Computed values

* interstitial oxygen close to the interface of amorphous Al₂O₃ with the (001) face of In₂O₃ in the bixbyite structure, d = 0.4 Å from interface 2 into a-Al₂O₃, first shell: 2 Al / 1 In (charge +2), 4 Al (charge -2): HISS (remark: one site in one model; the glass itself may hold the carrier; the defect moves or rebonds away from this site; its depth differs with its charge; a lower state of another sort isn't counted; the same calculation in HSE06 missed its lab check) ε(+2/+1) − E_VBM of bixbyite In₂O₃ 0.87 eV